DFT results

Compound & Symmetry & System & Functional & Remark & Result \\
\hline
amorphous In2O3 & - & nearest metal to an H on metal at an O vacancy holding two H (charge 0) & LAK on r2SCAN geometries & such values missed their lab check, which had only other elements; a learned potential made the glass; some sites aren't minima in HSE06; some sites include a lasting rearrangement of the glass & average absolute ¹¹⁵In quadrupole coupling constant C_Q over 14 sites occupied by In 257 MHz; smallest ¹¹⁵In NMR quadrupolar coupling magnitude C_Q among 14 sites where the atom in question is indium 137 MHz; magnitude of the ¹¹⁵In NQCC C_Q, highest of 14 In-occupied sites 458 MHz; 1σ scatter of absolute ¹¹⁵In C_Q values over 14 sites occupied by In 83 MHz; average absolute quadrupolar coupling constant C_Q of In-115, 4 sites bonded to 4 O and 1 H 276 MHz; average absolute quadrupolar coupling constant C_Q of In-115, 6 sites bonded to 5 O and 1 H 265 MHz \\
zinc-blende AlAs & F-43m & Ni on Al's site, neutral, 3 unpaired electrons & r2SCAN + T-matrix and Boltzmann transport & this method missed its lab check; leaves out scattering by the defect's spin or reorientation & n_defect for a 10% reduction in κ_L at 300 K 1e+19 cm⁻³; n_defect for a 50% reduction in κ_L at 300 K 1.5e+20 cm⁻³ \\
Ge & - & complex of a substitutional C dopant and a substitutional N dopant (CGe–NGe), total magnetic moment 1 μB for q = -2 and 0 μB for q = -3 & HISS & it has rearranged away from the named sites; one charge is never the lowest (negative U); such values missed their lab check & spectral width of the emission at T = 0 K (h⁺ capture, initial q = -3) 0.08 eV \\
RhCl(CO) adsorbed on O-precovered Rh(211) with 15.0 O atoms per nm² & - & supercell area of 1.07 nm² & RPBE//rev-vdW-DF2 & the same calculation in rev-vdW-DF2 missed its lab check on clean surfaces; the surface itself rearranges; the layer rearranges into a higher form than its reference, and a lower one may exist; the search may have missed a lower arrangement of the layer; it binds differently on the clean surface & change in adsorption energy relative to the clean surface (positive = weaker binding) 1.48 eV \\
2H-MoSe2:Ge (P63/mmc, [Ge] = 6.7×10²⁰ cm⁻³, 2.08% of Se sites) & - & bulk layered host at its undoped r2SCAN+rVV10 lattice constants, regularly spaced neutral dopants, without spin-orbit effects & r2SCAN on r2SCAN+rVV10 geometries & not checked against measurements; the valence band edge is ill-defined & theoretical in-gap impurity band centroid above the valence band edge 0.44 eV; theoretical low-energy edge of the impurity band in the forbidden gap, measured from the VB top 0.38 eV; theoretical top of the impurity band in the band gap, measured from the valence band maximum 0.56 eV; proportion of in-gap impurity band states occupied by electrons 0.0 %; Ge character of the in-gap impurity band 27 %; combined contribution of the sites adjacent to the Ge dopant to the in-gap defect band 26 % \\
Ia-3 phase of In2O3 in which selenium substitutes for 6.25% of the indium atoms (1.9×10²¹ dopants per cm³) & - & neutral dopants periodically arranged on sites of symmetry 1 with 6-fold oxygen coordination, undoped lattice constants from r2SCAN, SOC omitted & LAK on r2SCAN geometries & the same calculation in HSE06 missed its lab check; another form is close in energy, and other methods may prefer it & Fermi level position with respect to the valence band edge (E_F − E_v) 3.555 eV; blue shift of the absorption edge 1.665 eV; electron conductivity effective mass 0.527 m₀; unscreened Drude plasma energy 2.23 eV \\
Os/Pd(100) (single adatom) & - & - & transition-state theory on PBEsol & the same calculation in r2SCAN+rVV10 missed its lab check on barriers; the adatom is metastable, as it's lower once it enters or rearranges the surface; the prefactor is assumed, and may be tenfold off & exchange frequency per pathway with a surface atom at 25 °C 8.6e+09 s⁻¹; exchange frequency per pathway with a surface atom at 100 °C 2.8e+10 s⁻¹; exchange frequency per pathway with a surface atom at 250 °C 1e+11 s⁻¹ \\
4H-SiC & P63mc & complex of As on the Si site and a Si-site vacancy (AsSi–VSi), lowest-energy configuration for each charge state & hybrid DFT (HSE06) & not checked against measurements & lowest principal value of the force dipole tensor at defect charge q = -3, Fermi level at the top of the valence band (positive when it dilates the crystal) 7.1 eV; elastic dipole tensor, middle principal component, q = -3, E_F at VBM, positive if the defect expands the lattice 7.8 eV; largest principal elastic dipole component, q = -3, Fermi level referenced to and set at the VBM (positive sign for lattice dilation) 16.5 eV \\
surface-hydroxylated anatase TiO2(001) (4.7 OH_t/nm²) & - & C atom (in C2H4O; bonded to 3 H and C) of reacted MeCHO (turned into C2H5O2 (with OH from the slab, on Ti)), coverage 0.78 × 10¹⁴ cm⁻² & PBEsol ΔSCF on r2SCAN+rVV10 geometries & not checked against measurements; the real surface's full reconstruction is left out; other products may be lower & core-level C 1s binding-energy shift (relative to C bonded to 3 H and C in gaseous MeCHO) -1.37 eV \\
a-In–Ga–Zn–O with cation ratio In:Ga:Zn = 2:1:1 & - & Zn atom (bonded to 3 O and 1 H; to 4 O without the defect; 1.88 Å from the defect) at an O vacancy holding one H (charge -1; as H on metal; the missing O was bonded to 1 In, 2 Ga and 1 Zn; nearest metals Ga at 1.6 Å, Ga at 1.6 Å, Zn at 2.1 Å, In at 2.1 Å and In at 3.7 Å) & DFT (r2SCAN) & such values missed their lab check; a learned potential made the glass; it may ionize in a larger cell; metals trap two of the electrons, and in HSE06 such forms are almost never as stable as charge +1 & C_Q(⁶⁷Zn) 33.5 MHz; η (EFG) 0.28 \\
oxygen vacancy near the a-ZrO2/a-Al2O3 interface & - & 2.0 Å into the amorphous ZrO2 from interface 1, site bonded to 3 Zr, E_F at the VBM of amorphous ZrO2, vs. O2 molecules & DFT (r2SCAN) & one site in one model; a nearby site is lower; a lower state of another sort isn't counted; not checked against measurements & ΔE_f, charge state +1 2.94 eV \\
AlH2(CH3)* dissociation into AlH2* and CH3* on the Al/Ru-terminated RuAl(110) surface & - & - & optB88-vdW//rev-vdW-DF2 & the same calculation in rev-vdW-DF2 missed its lab check; a bond is so stretched that an adsorbate may be little more than its pieces; the barrier may be far too high, as the path may not begin at the reactant's lowest pose; no saddle, as the path falls straight to the products & maximum energy along the proposed reaction path, relative to the adsorbed reactant 1.17 eV \\
short-circuited IrAl(001)/wz-Zn0.67Mg0.33O(0001)/IrAl(001) heterostructure with each electrode terminated by its Ir plane & - & 8 cation planes thick, ordered alloy with zigzag chains of the rarer cation, CsCl-type IrAl strained to fit the film, abrupt single-domain model, at the interface that the polarization points toward & r2SCAN+rVV10 & not checked against measurements; the electrode is strained by up to 6.2% & distance between the film's outermost cation plane and the first electrode plane 2.19 Å; rumpling of the electrode's first atomic plane 0.04 Å; Q_Bader/A of the electrode's nearer half -3.15 e/nm²; average Bader charge of the film's outermost O atoms -1.37 e; maximum height of the film's O atoms above its outermost cation plane -0.61 Å \\
NiSi & Pnma & bound C–vacancy pair, with the vacancy on the Ni site,, C coordinated by 4 Si and 1 Ni & RPBE on rescaled r2SCAN geometries & not checked against measurements & binding energy of interstitial carbon to the vacancy excluding ZPE (positive for attraction) 1.68 eV; C–vacancy binding energy (relative to interstitial C, positive for attraction, with r2SCAN ZPE correction) 1.68 eV \\
Os & P63/mmc & N diffusing interstitially, along [001], where transport is fastest, 1 bar N2 atmosphere, treated as an ideal dilute solution without compound formation & PBEsol + harmonic transition-state theory on rescaled r2SCAN geometries and vibrations & the same calculation in r2SCAN missed its lab check on diffusivities; reaching this path from the most stable site may cost more & log₁₀ of the permeability Φ (atoms m⁻¹ s⁻¹) at 100 °C -39.3; log₁₀ of the permeability Φ (atoms m⁻¹ s⁻¹) at 400 °C -13.9; log₁₀ of the permeability Φ (atoms m⁻¹ s⁻¹) at 800 °C -2.0 \\
reaction Ru(C2H5)Cp(CO)2* → Ru(CH3CH)Cp(CO)2* + H* on Ru(10-15) precovered with 8.9 O per nm² & - & supercell area of 1.69 nm² & harmonic transition-state theory on rev-vdW-DF2 & this method missed its lab check on clean surfaces' barriers; the layer rearranges into a higher form than its reference, and a lower one may exist; the layer has a lower arrangement that the search missed; the search may have missed a lower arrangement of the layer; may be too fast, as any rise to the separated fragments isn't counted & log10(k_f/s⁻¹) at 200 °C 3.9; log10(k_f/s⁻¹) at 300 °C 5.5; log10(k_f/s⁻¹) at 400 °C 6.5 \\